Formula	Symmetry	System	Method	Result
Y4Zr2As5P	#8	-	BEEF-vdW	electronic density of states near the Fermi level (within about 0.4 eV) 0.310 states/eV per atom
VHf2NbC4	#2	Cl substitutional on C (Cl_{C}) (next to 3 Hf, 1 Nb and 2 V), 1 in every 16 substituted	HSE12	electronic density of states near the Fermi level (within about 0.4 eV) 0.160 states/eV per atom
Ca5AuSi2	Fmmm	Hf substituting for Ca (site 2 of 3), 1 in 20	HISS	electronic density of states near the Fermi level (within about 0.4 eV) 0.411 states/eV per atom
NiIn6	P4/mmm	Al substituting for In (site 3 of 3), 1 in 24	r²SCAN	electronic density of states near the Fermi level (within about 0.4 eV) 0.476 states/eV per atom
Ta5Si3	#69	Pb substitutional on Ta (PbTa) (11-fold site), 1 in every 20 substituted	HISS	electronic density of states near the Fermi level (within about 0.4 eV) 0.295 states/eV per atom
CaMnRuSi2	#119	-	WC	electronic density of states near the Fermi level (within about 0.4 eV) 0.519 states/eV per atom; spin polarization near EF -8.78 %; maximum spin magnetic moment on a single atom 2.561 μB
Na3B20	#10	C substitutional on B (CB) (site 2 of 6), 1 in every 40 substituted	r²SCAN	electronic density of states near the Fermi level (within about 0.4 eV) 0.042 states/eV per atom
TaMo3SSe7	P3m1	-	r²SCAN+rVV10	electronic density of states near the Fermi level (within about 0.4 eV) 0.202 states/eV per atom
Ag4Au4Al	#8	-	HSE06	electronic density of states near the Fermi level (within about 0.4 eV) 0.246 states/eV per atom; mixing energy relative to Ag8Al and Au8Al in the I4/mmm structure -49.12 meV/atom
D022 VAl3	#139	Zr substitutional on Al (Zr_{Al}) (site 2 of 2), doped with 16.7% zirconium	HSE06	electronic density of states near the Fermi level (within about 0.4 eV) 0.324 states/eV per atom
TiAgAuGa	P4/nmm	-	PBEsol	electronic density of states near the Fermi level (within about 0.4 eV) 0.677 states/eV per atom; spin polarization near EF 0.34 %; maximum spin magnetic moment on a single atom 0.693 μB; mixing energy relative to TiAu2Ga and TiAg2Ga in the P4/mmm structure -15.26 meV/atom
NbVCu2Ge4	#99	-	TM	electronic density of states near the Fermi level (within about 0.4 eV) 0.295 states/eV per atom
Mg2LaPt2	#10	-	PBEsol	electronic density of states near the Fermi level (within about 0.4 eV) 0.530 states/eV per atom
La3Ru2	#167	Zr substitutional on La (ZrLa), 1 in every 18 substituted	HSE06	electronic density of states near the Fermi level (within about 0.4 eV) 0.416 states/eV per atom
Hf3Te	P1	-	r²SCAN+SOC	electronic density of states near the Fermi level (within about 0.4 eV) 0.608 states/eV per atom
TaWS2Te2	#187	P substitutional on Te (PTe), 1 in every 8 substituted	rVV10	electronic density of states near the Fermi level (within about 0.4 eV) 0.585 states/eV per atom
TiTaNbRu3	P4mm	-	r²SCAN	electronic density of states near the Fermi level (within about 0.4 eV) 0.681 states/eV per atom
MoNiB2	#11	-	HSE06	electronic density of states near the Fermi level (within about 0.4 eV) 0.205 states/eV per atom
Pd2NiSe4	#74	-	optPBE-vdW	electronic density of states near the Fermi level (within about 0.4 eV) 0.553 states/eV per atom
Nb3V2CN4	#156	-	LDA	electronic density of states near the Fermi level (within about 0.4 eV) 0.409 states/eV per atom
LaY2Ag3	#123	-	BEEF-vdW	electronic density of states near the Fermi level (within about 0.4 eV) 1.010 states/eV per atom
Sc3S4	#2	P substitutional on S (PS) (4-fold site), 1 in every 16 substituted	LDA	electronic density of states near the Fermi level (within about 0.4 eV) 0.273 states/eV per atom
hcp Ti	-	substitutional Cu (CuTi), 1 in every 36 substituted	r²SCAN	electronic density of states near the Fermi level (within about 0.4 eV) 1.115 states/eV per atom
Nb5Ge2Sb	I4/mcm	neutral Nb vacancy (4-fold site), 32-atom cell	r²SCAN	electronic density of states near the Fermi level (within about 0.4 eV) 0.485 states/eV per atom
Sc4Ru3Pd	#123	-	r²SCAN+SOC	electronic density of states near the Fermi level (within about 0.4 eV) 0.540 states/eV per atom
Sr2NiCu3Si2	#156	-	BEEF-vdW	electronic density of states near the Fermi level (within about 0.4 eV) 0.420 states/eV per atom
PtZn3	#12	neutral missing Zn atom (VZn) (site 2 of 3), 32-atom supercell	BEEF-vdW	electronic density of states near the Fermi level (within about 0.4 eV) 0.308 states/eV per atom
ScNbP	#62	-	r²SCAN	electronic density of states near the Fermi level (within about 0.4 eV) 0.445 states/eV per atom
Ti4C3Bi	#194	-	MN15-L	electronic density of states near the Fermi level (within about 0.4 eV) 0.451 states/eV per atom
Zr2PdAu3	P4mm	Cd substituting for Pd, 1 in 4	vdW-DF-cx	electronic density of states near the Fermi level (within about 0.4 eV) 0.500 states/eV per atom
LiMgRh2Zn2	#1	-	r²SCAN	electronic density of states near the Fermi level (within about 0.4 eV) 0.359 states/eV per atom; mixing energy relative to MgRhZn and LiRhZn in the Amm2 structure 2.078 meV/atom
Pd2BiO4	#2	Pb substitutional on Pd (PbPd) (site 3 of 4), 1 in every 8 substituted	PBEsol	electronic density of states near the Fermi level (within about 0.4 eV) 0.207 states/eV per atom